Simulation summary

LDA gives Li substituting for Na in CsRbNa2S2 (P4mm) (1 in 8) (remark: doubtful: it includes the strain energy of another functional's geometry) a substitution energy E_sub of -0.3 eV.

HSEsol gives the (010) Zr3B4 surface (No. 71) (film thickness 8.8 Å) a theoretical band gap of 0.0 eV.

optB88-vdW gives IrIn3 (No. 63) a density of electronic states g(E) within roughly 0.4 eV on either side of the Fermi level of 0.396 states/eV per atom.

r2SCAN+rVV10 gives Ta substituting for Hf (Ta(Hf)) (site 2 of 2) in ordered Hf0.6Ti0.4N (No. 139) (1 in every 15 substituted) (remark: doubtful: it includes the strain energy of another functional's geometry) a substitution energy E_sub of 1.6 eV.

vdW-DF-C09 predicts that Hg substituting for Sb (Hg(Sb)) in SnSb2Te4 (No. 166) (1 in every 8 substituted) has a theoretical largest energy gap near the Fermi level of 0.382 eV and a theoretical energy separation between the highest filled and lowest empty states of 0.000 eV.

HSE06 predicts that neutral S on the Mo site (S(Mo)) in a sheet of ordered W0.5Mo0.5S2 (cell size N_atoms = 24) has a thickness t measured between outermost atomic centres of 3.151 Å, a mean outward displacement of first-shell atoms from the defect site of 0.046 Å and a displacement d_max of the most displaced host atom of 0.091 Å.

r²SCAN gives the (100) Cs3H2F surface (No. 139) (film thickness 10.8 Å) a γ_surf of 0.2 J m⁻².

r2SCAN-L predicts that WZn6 (No. 225) (remark: doubtful) has a density of electronic states g(E) within roughly 0.4 eV on either side of the Fermi level of 0.522 states/eV per atom.

r²SCAN gives a neutral W-site vacancy (V(W)) (14-fold site) in Nb5W4Al (No. 123) (cell size N_atoms = 40) a density of electronic states g(E) within roughly 0.4 eV on either side of the Fermi level of 0.668 states/eV per atom.

r²SCAN gives Ge substituting for Ga (Ge(Ga)) (site 3 of 4) in CaNi4Ga8 (No. 12) (1 in every 16 substituted) a lattice parameter along the a axis of 9.937 Å, a unit cell dimension b of 8.495 Å, a c of 5.120 Å, an average of the 10 shortest interatomic distances from the doping site of 2.639 Å and a volume change per atom of 0.219 %.

rev-vdW-DF2 predicts that ordered In0.5Ga0.5Se (No. 156) has an enthalpy of formation of -0.5 eV per atom.

r²SCAN gives a (11-20) film of Mg2LaZn2Sn2 (about 9 Å thick (on the ordered crystal's own axes), with In for the outermost Mg) a work function of 3.8 eV.

PBEsol gives Er2RuAu3Sn2 (No. 115) a V/N of 20 Å³ per atom.

SCAN predicts that LaBiFe2O6 (R32) (remark: doubtful: it includes the strain energy of another functional's geometry) has a formation energy referenced to the R-3c phases of LaFeO3 and BiFeO3 of -2.030 meV per atom.

In experiments on ZnSnP2 (I-42d), the band gap is 1.66 eV (298 K, direct). DD-r2SCANH predicts that chalcopyrite zinc tin phosphide has a theoretical largest energy gap near the Fermi level of 1.741 eV and a theoretical energy separation between the highest filled and lowest empty states of 1.741 eV.

r²SCAN predicts that the (110) Mg2NbPd3 surface (No. 123) (film thickness 6.2 Å) has a γ_surf of 1.5 J m⁻².

HSE06 predicts that the (110) full-Heusler ZrNi2Sn surface (film thickness 11.0 Å) (remark: doubtful: it includes the strain energy of another functional's geometry) has a γ_surf of 1.7 J m⁻².

PBEsol predicts that TaMo6 (R-3) has a density of electronic states g(E) within roughly 0.4 eV on either side of the Fermi level of 0.553 states/eV per atom.

PET-OMAD-S (machine-learned potential) predicts that Zn substituting for Pd (Zn(Pd)) (next to 11 Ag and 1 Pd) in Pd3Ag13 (No. 38) (1 in every 6 substituted) has a substitution energy E_sub of -0.1 eV.

r²SCAN gives In substituting for Y (In(Y)) in ThSi2-type yttrium disilicide (1 in every 10 substituted) a lattice parameter along the a axis of 4.019 Å, a c of 14.37 Å, an average of the 12 shortest interatomic distances from the doping site of 3.098 Å and a volume change per atom of 0.812 %.

HSE06 gives the (11-20) MgCdZn2Te4 surface (No. 160) (film thickness 8.8 Å) an electron affinity (EA) of 3.3 eV.

vdW-DF3-opt2 gives the (11-20) Zn4SSe2Te surface (No. 160) (film thickness 10.0 Å) an ionization potential of 5.6 eV.

When Te (P3121) is measured, the ionisation energy is 4.9 eV (sum of gap and electron affinity). WC gives the (010) tellurium surface (No. 19) (film thickness 4.2 Å) an ionization potential of 4.8 eV.

r2SCANh gives a neutral P-site vacancy (V(P)) in ThFe4P12 (No. 204) (cell size N_atoms = 34) a theoretical largest energy gap near the Fermi level of 0.664 eV, a theoretical energy separation between the highest filled and lowest empty states of 0.664 eV, a total spin magnetic moment of the cell of 1 Bohr magnetons and a maximum site-projected spin moment of 0.352 Bohr magnetons.